transition-state theory on RPBE//r2SCAN+rVV10 run on α-cristobalite SiO2(101) with 4.9 single silanols per nm², reaction O-AlMeCl* + H2O2 → O-AlCl(OMe)* + H2O (oxidant's insertion; following O-H* + AlMe2Cl → O-AlMeCl* + CH4; the grafted Al is bonded to one O and one OH of the surface), 1.63 nm² cell (remark: not checked against measurements; a higher saddle may lie on the way) finished: decadic logarithm of the rate of passage over the barrier (s⁻¹ per empty site) starting from gas at 1 Torr and 100 °C = -9.6, decadic logarithm of the rate of passage over the barrier (s⁻¹ per empty site) starting from gas at 1 Torr and 200 °C = -7.3, decadic logarithm of the rate of passage over the barrier (s⁻¹ per empty site) starting from gas at 1 Torr and 300 °C = -5.8, decadic logarithm of the rate of passage over the barrier (s⁻¹ per empty site) starting from gas at 1 Torr and 400 °C = -4.7, log10(k/s⁻¹) from the adsorbed state at 100 °C = -2.6, log10(k/s⁻¹) from the adsorbed state at 200 °C = 0.7
transition-state theory on rev-vdW-DF2//r2SCAN+rVV10 run on slab of Si(111) in which every first-layer atom is bonded to one OH, etch step (*Si)3Si(OH) + H2O(g) → (*Si)2Si(OH)2 + *SiH (H2O breaking the Si-Si back bond), supercell cross-section 1.15 nm² (remark: r2SCAN+rVV10 missed its lab check on barriers) finished: log base 10 of the number of barrier crossings per second per open site from the gas at 250 °C and 1 Torr = -8.4, log base 10 of the number of barrier crossings per second per open site from the gas at 600 °C and 1 Torr = -4.4, log10(k/s⁻¹) for barrier crossing from the adsorbed state at 25 °C = -16.5, log10(k/s⁻¹) for barrier crossing from the adsorbed state at 250 °C = -4.1, log10(k/s⁻¹) for barrier crossing from the adsorbed state at 600 °C = 2.6
transition-state theory on rev-vdW-DF2//r2SCAN+rVV10 run on (110)-oriented AlAs surface, otherwise free of adsorbates, reaction AsH3(g) + Cl* → AsH2* + HCl(g) (exchange with a surface group; the molecule's H atom bonds to the surface group's Cl atom, and the rest of the molecule stays on the surface) at a surface Al atom, with H bonded to a neighboring As, cell area 1.36 nm² (remark: not checked against measurements; the barrier may be largely the molecule's release from another site; the products lie above the transition state; the saddle may be that of another motion) finished: decadic logarithm of the rate of passage over the barrier (s⁻¹ per empty site) starting from gas at 1 Torr and 400 °C = -4.4, decadic logarithm of the rate of passage over the barrier (s⁻¹ per empty site) starting from gas at 1 Torr and 550 °C = -3.0, decadic logarithm of the rate of passage over the barrier (s⁻¹ per empty site) starting from gas at 1 Torr and 700 °C = -2.1, log10(k/s⁻¹) from the adsorbed state at 400 °C = 0.0, log10(k/s⁻¹) from the adsorbed state at 550 °C = 2.4, log10(k/s⁻¹) from the adsorbed state at 700 °C = 4.0
transition-state theory on rev-vdW-DF2//r2SCAN+rVV10 run on chlorinated monoclinic HfO2(-111), with 9.2 Cl per nm², ligand transfer Cl* + Zn(CH3)2 → CH3* + ZnCl(CH3), which hands CH3 to a top Hf atom (originally bonded to 4 O and 3 Cl), 1.31 nm² cell (remark: r2SCAN+rVV10 missed its lab check on barriers; includes the strain of a crowded layer; the products lie above the transition state) finished: log10 of the rate in s⁻¹ at which a free site reacts over the barrier with the gas at 1 Torr, 150 °C = -8.8, log10 of the rate in s⁻¹ at which a free site reacts over the barrier with the gas at 1 Torr, 250 °C = -7.0, log10 of the rate in s⁻¹ at which a free site reacts over the barrier with the gas at 1 Torr, 350 °C = -5.7, log10(k/s⁻¹) from the adsorbed state at 150 °C = -0.9, log10(k/s⁻¹) from the adsorbed state at 250 °C = 1.4, log10(k/s⁻¹) from the adsorbed state at 350 °C = 3.0
transition-state theory on r2SCAN+rVV10 run on β-phase Si₃N₄(0001) at coverages of 6.0 OH nm⁻² and 6.0 NH nm⁻², reaction O-H* + AlMe3 → O-AlMe2* + CH4 (first ligand exchange), slab area 1.50 nm² per cell (remark: this method missed its lab check on barriers) finished: decadic logarithm of the rate of passage over the barrier (s⁻¹ per empty site) starting from gas at 1 Torr and 400 °C = 4.4, log10(k/s⁻¹) from the adsorbed state at 100 °C = 5.2, log10(k/s⁻¹) from the adsorbed state at 200 °C = 6.8, log10(k/s⁻¹) from the adsorbed state at 300 °C = 7.9, log10(k/s⁻¹) from the adsorbed state at 400 °C = 8.6
transition-state theory on r2SCAN+rVV10 run on otherwise H-covered Ge(001)-2×1, reaction Si3H8(g) → Si3H7* + H* (dissociative adsorption) at the two atoms of one dimer (bare Ge and bare Ge), 2.56 nm² cell (remark: this method missed its lab check on barriers) finished: decadic logarithm of the rate per available site in 1/s, from the gas phase over the barrier, at 1 Torr and 300 °C = 1.4, decadic logarithm of the rate per available site in 1/s, from the gas phase over the barrier, at 1 Torr and 400 °C = 1.2, decadic logarithm of the rate per available site in 1/s, from the gas phase over the barrier, at 1 Torr and 500 °C = 1.1, log10(k/s⁻¹) from the adsorbed state at 300 °C = 8.8, log10(k/s⁻¹) from the adsorbed state at 400 °C = 9.3, log10(k/s⁻¹) from the adsorbed state at 500 °C = 9.6
transition-state theory on HSE06-D3(BJ)//r2SCAN+rVV10 run on bare α-Al2O3(0001), etch step CH3Cl(g) → CH3 (on 1 O) + Cl (on 1 Al), with the surface's O-Al and O-Al formed (CH3Cl breaking its C-Cl bond), 1.37 nm² cell (remark: not checked against measurements) finished: log10 of the rate in s⁻¹ at which a free site reacts over the barrier with the gas at 1 Torr, 250 °C = -2.0, log10 of the rate in s⁻¹ at which a free site reacts over the barrier with the gas at 1 Torr, 600 °C = -0.5, log10(k/s⁻¹) from the adsorbed state at 25 °C = -9.4, log10(k/s⁻¹) from the adsorbed state at 250 °C = -0.3, log10(k/s⁻¹) from the adsorbed state at 600 °C = 4.6
transition-state theory on HSE06-D3(BJ)//r2SCAN+rVV10 run on (010)-oriented β-Ga₂O₃ with a hydroxylated surface, 5.8 terminal and 5.8 bridge-bonded OH per nm², reaction O-SnMe(NMe2)2* + H2O → O-SnMe(NMe2)(OH)* + HNMe2 (co-reactant's ligand exchange; following O-H* + SnMe(NMe2)3 → O-SnMe(NMe2)2* + HNMe2; the grafted Sn is bonded to one O and one OH of the surface), periodic surface cell, 1.37 nm² (remark: r2SCAN+rVV10 missed its lab check on barriers; a higher saddle may lie on the way; the barrier may be largely the molecule's release from another site) finished: decadic logarithm of the rate per available site in 1/s, from the gas phase over the barrier, at 1 Torr and 100 °C = 0.3, decadic logarithm of the rate per available site in 1/s, from the gas phase over the barrier, at 1 Torr and 200 °C = 0.6, decadic logarithm of the rate per available site in 1/s, from the gas phase over the barrier, at 1 Torr and 300 °C = 0.7, decadic logarithm of the rate per available site in 1/s, from the gas phase over the barrier, at 1 Torr and 400 °C = 0.8, log10(k/s⁻¹) from the adsorbed state at 100 °C = 2.8, log10(k/s⁻¹) from the adsorbed state at 200 °C = 4.8
transition-state theory on r2SCAN+rVV10 run on zinc-blende ZnS(110), with one H₂S for each top Zn, a third of them split into SH and H, reaction S-H* + WF6 → S-WF5* + HF (first ligand exchange), periodic surface cell, 1.22 nm² (remark: this method missed its lab check on barriers; the reference surface relaxed to a lower form) finished: decadic logarithm of the rate per available site in 1/s, from the gas phase over the barrier, at 1 Torr and 100 °C = -7.6, decadic logarithm of the rate per available site in 1/s, from the gas phase over the barrier, at 1 Torr and 200 °C = -5.8, decadic logarithm of the rate per available site in 1/s, from the gas phase over the barrier, at 1 Torr and 300 °C = -4.7, decadic logarithm of the rate per available site in 1/s, from the gas phase over the barrier, at 1 Torr and 400 °C = -3.9, log10(k/s⁻¹) from the adsorbed state at 100 °C = 1.2, log10(k/s⁻¹) from the adsorbed state at 200 °C = 3.6
transition-state theory on HSE06-D3(BJ)//r2SCAN+rVV10 run on hydroxylated hexagonal La2O3(0001), with 10.0 OH per nm², reaction O-AlMe2* + H2O → O-AlMe(OH)* + CH4 (co-reactant's ligand exchange; following O-H* + AlMe3 → O-AlMe2* + CH4; the grafted Al is bonded to one O and one OH of the surface), 1.20 nm² cell (remark: r2SCAN+rVV10 missed its lab check on barriers; a higher saddle may lie on the way; the barrier may be largely the molecule's release from another site) finished: decadic logarithm of the rate per available site in 1/s, from the gas phase over the barrier, at 1 Torr and 200 °C = -0.4, decadic logarithm of the rate per available site in 1/s, from the gas phase over the barrier, at 1 Torr and 300 °C = 0.0, decadic logarithm of the rate per available site in 1/s, from the gas phase over the barrier, at 1 Torr and 400 °C = 0.3, log10(k/s⁻¹) from the adsorbed state at 100 °C = -2.8, log10(k/s⁻¹) from the adsorbed state at 200 °C = 0.5, log10(k/s⁻¹) from the adsorbed state at 300 °C = 2.7
transition-state theory on ωB97M-V//r2SCAN+rVV10 run on non-crystalline HfF₄, ligand transfer F* + SnCl4 → Cl* + SnFCl3, which hands Cl to a top Hf atom (originally bonded to 6 F), 1.39 nm^2 surface supercell (remark: r2SCAN+rVV10 missed its lab check on barriers; a higher saddle may lie on the way; a lower path may exist; one site of one small amorphous model; the products lie above the transition state) finished: log10 of the rate in s⁻¹ at which a free site reacts over the barrier with the gas at 1 Torr, 250 °C = 3.9, log10 of the rate in s⁻¹ at which a free site reacts over the barrier with the gas at 1 Torr, 350 °C = 3.3, log10(k/s⁻¹) from the adsorbed state at 150 °C = 8.0, log10(k/s⁻¹) from the adsorbed state at 250 °C = 8.8, log10(k/s⁻¹) from the adsorbed state at 350 °C = 9.4
transition-state theory on rev-vdW-DF2//r2SCAN+rVV10 run on non-crystalline HfOF₂, ligand transfer F* + HCl → Cl* + HF, which hands Cl to a top Hf atom (originally bonded to 6 F), 1.39 nm^2 surface supercell (remark: r2SCAN+rVV10 missed its lab check on barriers; one site of one small amorphous model; the barrier may be largely the molecule's release from another site; the products lie above the transition state) finished: log10 of the rate in s⁻¹ at which a free site reacts over the barrier with the gas at 1 Torr, 150 °C = 0.5, log10 of the rate in s⁻¹ at which a free site reacts over the barrier with the gas at 1 Torr, 250 °C = 0.8, log10 of the rate in s⁻¹ at which a free site reacts over the barrier with the gas at 1 Torr, 350 °C = 1.1, log10(k/s⁻¹) from the adsorbed state at 150 °C = 5.5, log10(k/s⁻¹) from the adsorbed state at 250 °C = 6.9, log10(k/s⁻¹) from the adsorbed state at 350 °C = 7.8
transition-state theory on rev-vdW-DF2//r2SCAN+rVV10 run on hydroxylated ZrO₂(-111) of the monoclinic phase, with 4.5 bridging OH groups per nm², reaction O-Ti(OiPr)3* + H2O → O-Ti(OH)(OiPr)2* + iPrOH (co-reactant's ligand exchange; following O-H* + Ti(OiPr)4 → O-Ti(OiPr)3* + iPrOH; the grafted Ti is bonded to two O of the surface), slab area 1.33 nm² per cell (remark: r2SCAN+rVV10 missed its lab check on barriers; the products lie above the transition state) finished: decadic logarithm of the rate of passage over the barrier (s⁻¹ per empty site) starting from gas at 1 Torr and 100 °C = -1.3, decadic logarithm of the rate of passage over the barrier (s⁻¹ per empty site) starting from gas at 1 Torr and 200 °C = -0.6, decadic logarithm of the rate of passage over the barrier (s⁻¹ per empty site) starting from gas at 1 Torr and 300 °C = -0.1, decadic logarithm of the rate of passage over the barrier (s⁻¹ per empty site) starting from gas at 1 Torr and 400 °C = 0.2, log10(k/s⁻¹) from the adsorbed state at 100 °C = 2.0, log10(k/s⁻¹) from the adsorbed state at 200 °C = 4.0
transition-state theory on ωB97M-V//r2SCAN+rVV10 run on bare monoclinic WO3(001), reaction H2 → H* + H* (dissociative adsorption), 1.08 nm² cell (remark: r2SCAN+rVV10 missed its lab check on barriers) finished: decadic logarithm of the rate per available site in 1/s, from the gas phase over the barrier, at 1 Torr and 100 °C = -11.6, decadic logarithm of the rate per available site in 1/s, from the gas phase over the barrier, at 1 Torr and 200 °C = -8.5, decadic logarithm of the rate per available site in 1/s, from the gas phase over the barrier, at 1 Torr and 300 °C = -6.5, decadic logarithm of the rate per available site in 1/s, from the gas phase over the barrier, at 1 Torr and 400 °C = -5.1
transition-state theory on rev-vdW-DF2//r2SCAN+rVV10 run on H-terminated InN(0001)-(2×2) with N adatoms, reaction Zn(C2H5)2(g) + H* → ZnC2H5* + C2H6(g) (exchange with a surface group; the molecule's C atom bonds to the surface group's H atom, and the rest of the molecule stays on the surface) at a surface N adatom, periodic surface cell, 1.30 nm² (remark: not checked against measurements; a barrierless path may exist; a higher saddle may lie on the way) finished: decadic logarithm of the rate per available site in 1/s, from the gas phase over the barrier, at 1 Torr and 400 °C = -2.0, decadic logarithm of the rate per available site in 1/s, from the gas phase over the barrier, at 1 Torr and 550 °C = -1.5, decadic logarithm of the rate per available site in 1/s, from the gas phase over the barrier, at 1 Torr and 700 °C = -1.1, log10 k (s⁻¹) for barrier crossing starting from an intermediate, 400 °C = 2.0, log10 k (s⁻¹) for barrier crossing starting from an intermediate, 550 °C = 4.0, log10 k (s⁻¹) for barrier crossing starting from an intermediate, 700 °C = 5.4
transition-state theory on r2SCAN+rVV10 run on clean GaAs(111)B-2×2, reaction Sb(CH3)3(g) → Sb(CH3)2* + CH3* (dissociative adsorption) at two atoms of one trimer (bare As and bare As), 1.66 nm² cell (remark: this method missed its lab check on barriers; a lower path may exist) finished: decadic logarithm of the rate per available site in 1/s, from the gas phase over the barrier, at 1 Torr and 400 °C = -12.3, decadic logarithm of the rate per available site in 1/s, from the gas phase over the barrier, at 1 Torr and 550 °C = -9.5, decadic logarithm of the rate per available site in 1/s, from the gas phase over the barrier, at 1 Torr and 700 °C = -7.6, log10(k/s⁻¹) from the adsorbed state at 400 °C = -4.3, log10(k/s⁻¹) from the adsorbed state at 550 °C = -0.9, log10(k/s⁻¹) from the adsorbed state at 700 °C = 1.4
transition-state theory on RPBE//r2SCAN+rVV10 run on amorphous InGaZnO4 with 6.9 OH per nm², reaction O-WCl4* + H2O → O-WCl3(OH)* + HCl (co-reactant's ligand exchange; following O-H* + WCl5 → O-WCl4* + HCl; the grafted W is bonded to one O and one OH of the surface), 1.16 nm² cell (remark: r2SCAN+rVV10 missed its lab check on barriers; a higher saddle may lie on the way; a lower path may exist; one patch of a glass that a learned potential made; the barrier may be largely the molecule's release from another site; the reference surface relaxed to a lower form; the starting fragment isn't quite the equation's) finished: decadic logarithm of the rate per available site in 1/s, from the gas phase over the barrier, at 1 Torr and 200 °C = -9.3, decadic logarithm of the rate per available site in 1/s, from the gas phase over the barrier, at 1 Torr and 300 °C = -7.5, decadic logarithm of the rate per available site in 1/s, from the gas phase over the barrier, at 1 Torr and 400 °C = -6.2, log10(k/s⁻¹) from the adsorbed state at 100 °C = -3.4, log10(k/s⁻¹) from the adsorbed state at 200 °C = 0.0, log10(k/s⁻¹) from the adsorbed state at 300 °C = 2.2
transition-state theory on r2SCAN+rVV10 run on bare InAs(110), etch step CH3Cl(g) → CH3 (on 1 As) + Cl (on 1 In) (CH3Cl breaking its C-Cl bond), 1.57 nm² cell (remark: not checked against measurements) finished: log base 10 of the number of barrier crossings per second per open site from the gas at 25 °C and 1 Torr = 1.5, log base 10 of the number of barrier crossings per second per open site from the gas at 250 °C and 1 Torr = 1.8, log base 10 of the number of barrier crossings per second per open site from the gas at 600 °C and 1 Torr = 2.1, log10(k/s⁻¹) for barrier crossing from the adsorbed state at 25 °C = 3.0, log10(k/s⁻¹) for barrier crossing from the adsorbed state at 250 °C = 6.7, log10(k/s⁻¹) for barrier crossing from the adsorbed state at 600 °C = 8.7
transition-state theory on r2SCAN+rVV10 run on otherwise clean (110)-oriented InSb surface, reaction PH3(g) + Cl* → PH2* + HCl(g) (exchange with a surface group; the molecule's H atom bonds to the surface group's Cl atom, and the rest of the molecule stays on the surface) at a surface In atom, neighbouring Sb site occupied by H, cell area 1.80 nm² (remark: not checked against measurements; the barrier may be largely the molecule's release from another site; the products lie above the transition state; the saddle may be that of another motion) finished: decadic logarithm of the rate per available site in 1/s, from the gas phase over the barrier, at 1 Torr and 300 °C = -1.1, decadic logarithm of the rate per available site in 1/s, from the gas phase over the barrier, at 1 Torr and 400 °C = -0.4, decadic logarithm of the rate per available site in 1/s, from the gas phase over the barrier, at 1 Torr and 500 °C = 0.1, log10(k/s⁻¹) from the adsorbed state at 300 °C = 2.3, log10(k/s⁻¹) from the adsorbed state at 400 °C = 4.0, log10(k/s⁻¹) from the adsorbed state at 500 °C = 5.2
transition-state theory on RPBE//r2SCAN+rVV10 run on bare Si0.5Ge0.5(100), with buckled dimers (p(2×2)), etch step CH3F(g) → CH3 (on 1 Ge) + F (on 1 Si) (CH3F breaking its C-F bond), 1.22 nm² cell (remark: not checked against measurements; one random arrangement of the alloy) finished: log base 10 of the number of barrier crossings per second per open site from the gas at 25 °C and 1 Torr = -7.2, log base 10 of the number of barrier crossings per second per open site from the gas at 250 °C and 1 Torr = -3.2, log base 10 of the number of barrier crossings per second per open site from the gas at 600 °C and 1 Torr = -0.8
transition-state theory on RPBE//r2SCAN+rVV10 run on H-passivated AlN(0001), except at the reaction site, reaction GeH4(g) + NH2* → NH(GeH3)* + H2(g) (exchange with a surface group; the two bonds swap partners) at a surface Al atom, 3/4 ML H, with an H-terminated Al neighbour, 1.00 nm² supercell (remark: not checked against measurements; a higher saddle may lie on the way; a lower path may exist; the surface rearranged as it relaxed) finished: decadic logarithm of the rate per available site in 1/s, from the gas phase over the barrier, at 1 Torr and 1100 °C = -7.4, decadic logarithm of the rate per available site in 1/s, from the gas phase over the barrier, at 1 Torr and 1350 °C = -5.6, decadic logarithm of the rate per available site in 1/s, from the gas phase over the barrier, at 1 Torr and 1600 °C = -4.3
transition-state theory on r2SCAN+rVV10 run on ScF₃(100) at its fivefold site, ligand transfer F* + SiCl4 → Cl* + SiFCl3, which hands Cl to a top Sc atom (originally bonded to 5 F), 1.62 nm^2 surface supercell (remark: this method missed its lab check on barriers) finished: log10 of the rate in s⁻¹ at which a free site reacts over the barrier with the gas at 1 Torr, 150 °C = 4.0, log10 of the rate in s⁻¹ at which a free site reacts over the barrier with the gas at 1 Torr, 250 °C = 3.3, log10 of the rate in s⁻¹ at which a free site reacts over the barrier with the gas at 1 Torr, 350 °C = 2.9, log10(k/s⁻¹) from the adsorbed state at 150 °C = 8.1, log10(k/s⁻¹) from the adsorbed state at 250 °C = 8.7, log10(k/s⁻¹) from the adsorbed state at 350 °C = 9.2
transition-state theory on RPBE//r2SCAN+rVV10 run on NiCl2(10-14), ligand transfer Cl* + CH3COOH → CH3COO* + HCl, which hands CH3COO to a top Ni atom (originally bonded to 5 Cl), 1.44 nm² cell (remark: r2SCAN+rVV10 missed its lab check on barriers) finished: log10 of the rate in s⁻¹ at which a free site reacts over the barrier with the gas at 1 Torr, 150 °C = -11.2, log10 of the rate in s⁻¹ at which a free site reacts over the barrier with the gas at 1 Torr, 250 °C = -9.0, log10 of the rate in s⁻¹ at which a free site reacts over the barrier with the gas at 1 Torr, 350 °C = -7.4, log10(k/s⁻¹) from the adsorbed state at 150 °C = -2.3, log10(k/s⁻¹) from the adsorbed state at 250 °C = 0.6, log10(k/s⁻¹) from the adsorbed state at 350 °C = 2.6
transition-state theory on RPBE//r2SCAN+rVV10 run on clean GaAs(110) surface, reaction Ga(CH3)3(g) → Ga(CH3)2* + CH3* (dissociative adsorption; Ga(CH3)2 goes to the Bi atom and CH3 to the Ga atom) at two bonded surface atoms (bare Ga and bare Bi), periodic surface cell, 1.35 nm² (remark: r2SCAN+rVV10 missed its lab check on barriers; a barrierless path may exist) finished: decadic logarithm of the rate per available site in 1/s, from the gas phase over the barrier, at 1 Torr and 400 °C = -5.7, decadic logarithm of the rate per available site in 1/s, from the gas phase over the barrier, at 1 Torr and 550 °C = -4.7, decadic logarithm of the rate per available site in 1/s, from the gas phase over the barrier, at 1 Torr and 700 °C = -3.9
transition-state theory on rev-vdW-DF2//r2SCAN+rVV10 run on Au(111) at zero adsorbate coverage, etch step CH3F(g) → CH3 (on 1 Au) + F (on 2 Au) (CH3F breaking its C-F bond), 1.16 nm^2 surface supercell (remark: not checked against measurements; a structure isn't fully relaxed) finished: log10 of the rate in s⁻¹ at which a free site reacts over the barrier with the gas at 1 Torr, 25 °C = -28.6, log10 of the rate in s⁻¹ at which a free site reacts over the barrier with the gas at 1 Torr, 250 °C = -14.7, log10 of the rate in s⁻¹ at which a free site reacts over the barrier with the gas at 1 Torr, 600 °C = -7.0, log10(k/s⁻¹) from the adsorbed state at 25 °C = -21.7, log10(k/s⁻¹) from the adsorbed state at 250 °C = -7.1
transition-state theory on rev-vdW-DF2//r2SCAN+rVV10 run on fluorinated ZnO(10-10) in the wurtzite structure, 11.9×10¹⁴ F/cm², ligand transfer F* + SiF2Cl2 → Cl* + SiF3Cl, which hands Cl to a top Zn atom (originally bonded to 4 F and 1 O), 1.34 nm^2 surface supercell (remark: r2SCAN+rVV10 missed its lab check on barriers; the surface is metastable, as it has a lower form) finished: log10 of the rate in s⁻¹ at which a free site reacts over the barrier with the gas at 1 Torr, 150 °C = -1.9, log10 of the rate in s⁻¹ at which a free site reacts over the barrier with the gas at 1 Torr, 250 °C = -1.4, log10 of the rate in s⁻¹ at which a free site reacts over the barrier with the gas at 1 Torr, 350 °C = -1.1, log10(k/s⁻¹) from the adsorbed state at 150 °C = 6.2, log10(k/s⁻¹) from the adsorbed state at 250 °C = 7.3, log10(k/s⁻¹) from the adsorbed state at 350 °C = 8.0
transition-state theory on RPBE//r2SCAN+rVV10 run on Nb(110) at zero adsorbate coverage, etch step CH3F(g) → CH3 (on 3 Nb) + F (on 3 Nb) (CH3F breaking its C-F bond), 1.23 nm^2 surface supercell (remark: not checked against measurements) finished: log10 of the rate in s⁻¹ at which a free site reacts over the barrier with the gas at 1 Torr, 25 °C = -7.2, log10 of the rate in s⁻¹ at which a free site reacts over the barrier with the gas at 1 Torr, 250 °C = -2.6, log10 of the rate in s⁻¹ at which a free site reacts over the barrier with the gas at 1 Torr, 600 °C = 0.1
transition-state theory on HSE06-D3(BJ)//r2SCAN+rVV10 run on clean mixed-dimer InP(001)-2×4, reaction H2Se(g) → SeH* + H* (dissociative adsorption; SeH goes to the In atom and H to the P atom) at the two atoms of one dimer (bare In and bare P), slab area 2.77 nm² per cell (remark: r2SCAN+rVV10 missed its lab check on barriers) finished: decadic logarithm of the rate of passage over the barrier (s⁻¹ per empty site) starting from gas at 1 Torr and 550 °C = 4.6, decadic logarithm of the rate of passage over the barrier (s⁻¹ per empty site) starting from gas at 1 Torr and 700 °C = 4.3, log10(k/s⁻¹) from the adsorbed state at 400 °C = 10.3, log10(k/s⁻¹) from the adsorbed state at 550 °C = 10.6, log10(k/s⁻¹) from the adsorbed state at 700 °C = 10.7
transition-state theory on r2SCAN+rVV10 run on 4H-SiC(11-20) slab with the remaining surface sites capped by H atoms, reaction SiH2(g) + CH3* → CH2(SiH3)* (insertion in a surface bond) at a surface Si atom, with H bonded to a neighboring C, cell area 1.07 nm² (remark: not checked against measurements) finished: decadic logarithm of the rate of passage over the barrier (s⁻¹ per empty site) starting from gas at 1 Torr and 1100 °C = 2.2, decadic logarithm of the rate of passage over the barrier (s⁻¹ per empty site) starting from gas at 1 Torr and 1350 °C = 2.4, decadic logarithm of the rate of passage over the barrier (s⁻¹ per empty site) starting from gas at 1 Torr and 1600 °C = 2.6, log10(k/s⁻¹) from the adsorbed state at 1100 °C = 10.4
transition-state theory on r2SCAN+rVV10 run on non-crystalline AlOF, ligand transfer F* + HBr → Br* + HF, which hands Br to a top Al atom (originally bonded to 4 F and 2 O), 1.39 nm^2 surface supercell (remark: this method missed its lab check on barriers; a higher saddle may lie on the way; one site of one small amorphous model; the barrier may be largely the molecule's release from another site; the products lie above the transition state; the starting site has a lower form) finished: log10 of the rate in s⁻¹ at which a free site reacts over the barrier with the gas at 1 Torr, 150 °C = -1.0, log10 of the rate in s⁻¹ at which a free site reacts over the barrier with the gas at 1 Torr, 250 °C = -0.4, log10 of the rate in s⁻¹ at which a free site reacts over the barrier with the gas at 1 Torr, 350 °C = 0.0, log10(k/s⁻¹) from the adsorbed state at 150 °C = 2.5, log10(k/s⁻¹) from the adsorbed state at 250 °C = 4.3, log10(k/s⁻¹) from the adsorbed state at 350 °C = 5.6
transition-state theory on rev-vdW-DF2//r2SCAN+rVV10 run on surface-fluorinated rutile TiO₂(110) with F coverages of 5.2 nm⁻² (terminal) and 5.2 nm⁻² (bridging), etch step *TiF + HCl(g) → *TiF-Cl + H (on 1 O) (HCl splitting its H-Cl bond), 1.15 nm^2 surface supercell (remark: not checked against measurements; sensitive to the slab's thickness; the surface is metastable, as it has a lower form) finished: log10 of the rate in s⁻¹ at which a free site reacts over the barrier with the gas at 1 Torr, 25 °C = -19.8, log10 of the rate in s⁻¹ at which a free site reacts over the barrier with the gas at 1 Torr, 250 °C = -10.4, log10 of the rate in s⁻¹ at which a free site reacts over the barrier with the gas at 1 Torr, 600 °C = -5.2, log10(k/s⁻¹) from the adsorbed state at 25 °C = -13.3, log10(k/s⁻¹) from the adsorbed state at 250 °C = -2.9
transition-state theory on RPBE//r2SCAN+rVV10 run on H-terminated GaP(001)-(2×2), reaction Si2H6(g) + H* → SiH3* + SiH4(g) (exchange with a surface group; the molecule's Si atom bonds to the surface group's H atom, and the rest of the molecule stays on the surface) at a surface P atom, dimers each with one H adsorbed, cell 1.18 nm² (remark: not checked against measurements) finished: decadic logarithm of the rate of passage over the barrier (s⁻¹ per empty site) starting from gas at 1 Torr and 400 °C = -11.8, decadic logarithm of the rate of passage over the barrier (s⁻¹ per empty site) starting from gas at 1 Torr and 550 °C = -9.1, decadic logarithm of the rate of passage over the barrier (s⁻¹ per empty site) starting from gas at 1 Torr and 700 °C = -7.1